DFT results

| Formula | Space group | System | Theory | Remark | Result |
|---|---|---|---|---|---|
| Al-Ti compound Al3Ti | I4/mmm | freestanding 0.46-nm-thick (112)-oriented thin film, D022 structure, 2 atomic layers | PBEsol on rescaled r2SCAN geometries | this method missed its lab check on elements' work functions | Φ 4.24 eV |
| epitaxial W strained to the in-plane lattice of Ag(110) | - | 1 ML thick | r2SCAN+rVV10 | - | electron work function 4.67 eV; minimum interatomic distance between the first monolayer and substrate Ag 2.75 angstrom; Bader partial charge per atom in the first layer 0.39 e; magnitude of the topmost atomic layer's Hirshfeld magnetic moment per atom (spin only) 1.35 μ_B; d-band center (εd) of the topmost layer relative to EF -0.16 eV |
| Ir | Fm-3m | freestanding 1.09-nm-thick (110)-oriented thin film, 8 layers of atoms, upper face decorated with ordered fluorine adatoms at an areal density of 9.5 nm⁻² | r2SCAN meta-GGA | this method missed its lab check on elements' work functions; magnetic here, unlike the bulk, perhaps spuriously | mean work function φ (upper and lower surfaces) 6.23 eV |
| clean Cu(111) surface after uptake of 18.2 N atoms/nm² | - | 0.66 nm² surface cell | r2SCAN+rVV10 | a rebuilt layer, which a real surface needn't reach; this method missed its lab check on level shifts | WF 4.85 eV; Φ(modified) − Φ(unmodified) -0.10 eV |
| OH overlayer on ZrSi2(021) (Si termination, c < a < b) | - | surface cell area 0.92 nm² | rev-vdW-DF2 | the surface itself rearranges; at best metastable in rev-vdW-DF2; may be far too high, as forms that rebuild the surface were set aside | work function at an adsorbate density of 17.5 nm⁻² 3.49 eV; Bader net charge per adsorbed species (mean) at 17.5/nm² -0.81 e |
| adsorption layer of C6H6 on the (10-11) facet of hexagonal MoSi2 with silicon termination | - | surface cell area 1.78 nm² | rev-vdW-DF2 | - | work function at an adsorbate density of 3.9 nm⁻² 4.39 eV; Bader net charge per adsorbed species (mean) at 3.9/nm² -0.14 e |
| epitaxial Rh strained to the in-plane lattice of Al(100) | - | 2 ML | r2SCAN+rVV10 | - | electron work function 5.15 eV; minimum interatomic distance between the first monolayer and substrate Al 2.53 angstrom; magnitude of the topmost atomic layer's Hirshfeld magnetic moment per atom (spin only) 1.20 μ_B; d-band center (εd) of the topmost layer relative to EF -1.61 eV |
| an adlayer of (CH3)3CN on Mo(321) | - | 1.67 nm² cell | rev-vdW-DF2 | - | work function at an adsorbate density of 4.2 nm⁻² 3.28 eV; Bader net charge per adsorbed species (mean) at 4.2/nm² -0.92 e |